DFT results

1. cubic iridium (space group Fm-3m, No. 225), As substituting for Ir at the (111) coherent twin boundary: r2SCAN (remark: this method missed its lab check) change in the fault energy per 1% of sites (estimated for a dilute random solution) -7.7 mJ/m²
2. polar orthorhombic (Pca21) Hf0.5Zr0.5O2 with Dy on 12.5% of the cation sites and compensating vacancies on 3.12% of the O sites, stress-free, one quasi-random Hf14Zr14Dy4O62 cell, single domain, axis 1 the long one and 3 along the polarization as counted from fluorite: LDA (remark: not checked against measurements) piezoelectric constant d31 4.1 pm/V, piezoelectric constant d32 -3.7 pm/V, piezoelectric constant d15 4.8 pm/V, piezoelectric constant d24 14.0 pm/V
3. amorphous InGaZnO4 of low density (5.24 g/cm³), Ga atom (bonded to 4 O at 1.81 to 1.85 Å) (the lower in coupling of 2 such), defect-free, quenched sample 8: r2SCAN (remark: such values missed their lab check; a learned potential made the glass) quadrupole coupling C_Q of ⁷¹Ga -7.5 MHz, field-gradient asymmetry η 0.80
4. amorphous HfO2 surface with OH at an areal density of 6.7 nm⁻², O atom (in ClMoO2; bonded to Mo, and to Hf of the surface) of the adsorbed product of the step O-H* + MoO2Cl2 → O-MoO2Cl* + HCl, at a coverage of 0.84/nm²: r2SCAN on r2SCAN+rVV10 geometries (remark: one small patch, and a learned potential made the glass; the product may have lower forms) Bader charge of O (ground state) -1.00 e, Bader charge of O (with the core hole, counting its charge) -0.65 e, adsorbate's gain of Bader electrons with the core hole (which overstates the charge transfer) 0.35
5. perovskite-structured SrGeO3, stress-free, space group Pm-3m, pseudocubic axes a ≤ b ≤ c, single domain at 0 K and fixed strain: r2SCAN+rVV10 with PBEsol's Born charges and ε∞ (remark: its symmetry isn't settled; the gap is narrow, which makes responses unsure) static permittivity along a 20.3, static permittivity along b 20.3, static permittivity along c 20.2
6. MoOF4 + Al(CH3)2Cl → MoOClF3 + Al(CH3)2F (gas-phase ligand exchange): CCSD(T)//ωB97X-D3(BJ) (remark: not checked against measurements) reaction enthalpy at 298 K -10.1 kJ/mol
7. gas-phase reaction Cu(tfac)2 → Cu(tfac) + tfac, tfac: trifluoroacetylacetonato: a collision-limit estimate on r2SCAN-D4//PBE0-D3(BJ) (remark: not checked against measurements) log10 of an upper bound on the high-pressure rate constant in s⁻¹ (200 °C) -16.3, log10 of an upper bound on the high-pressure rate constant in s⁻¹ (300 °C) -9.8, log10 of an upper bound on the high-pressure rate constant in s⁻¹ (400 °C) -5.2
8. the reaction SiHF3* → SiHF2* + F* on Si-terminated IrSi(011) (axes b < a < c): harmonic transition-state theory on rev-vdW-DF2 (remark: this method missed its lab check on barriers; the path may rise further; only an estimate, as no saddle converged; further bonds break past the saddle) log10 of the forward rate constant in s⁻¹ (200 °C) 10.7, log10 of the forward rate constant in s⁻¹ (300 °C) 10.9, log10 of the forward rate constant in s⁻¹ (400 °C) 11.0, log10 of the backward rate constant in s⁻¹ (300 °C, per site at unit coverages) -0.7, log10 of the reaction probability per collision from the gas (300 °C) -2.4